Calculated properties

compound	symmetry	case	functional	remark	result
GaN	-	Co(Ga), q = +2, defect density 1×10²⁰ cm⁻³, without phonon-carrier scattering, orientational average	HSE06 (partly with r2SCAN force constants) + T-matrix and Boltzmann transport	the same calculation in r2SCAN missed its lab check on dopants that give free carriers; the change in the bonds probably reaches beyond the atoms calculated; from a small supercell, whose images affect the defect strongly	lattice thermal conductivity at 300 K (with only the defect's mass change) 227 W/(m K)
3C-SiC	-	S(C), defect charge +1, spin moment 1 μB, 1×10²⁰ defects per cm³, phonon-electron scattering not included	HSE06 (partly with r2SCAN force constants) + T-matrix and Boltzmann transport	the same calculation in r2SCAN missed its lab check on dopants that give free carriers; leaves out scattering by the defect's spin or reorientation; may not be converged in the phonon mesh	lattice thermal conductivity at 300 K (with only the defect's mass change) 414 W/(m K)
rhombohedral GaInZnO4	R3m	Gd(In), ordered supercell, charge state 0, 1E+20 defects/cc, isotropic average	HSE06 (partly with r2SCAN force constants) + T-matrix and Boltzmann transport	the same calculation in r2SCAN missed its lab check; the real, disordered material conducts heat much less well	lattice thermal conductivity at 300 K (free paths limited by boundaries to 20 nm) 5.49 W/(m K); lattice thermal conductivity at 300 K (free paths limited by boundaries to 100 nm) 9.57 W/(m K); lattice thermal conductivity at 300 K (free paths limited by boundaries to 1000 nm) 15.8 W/(m K)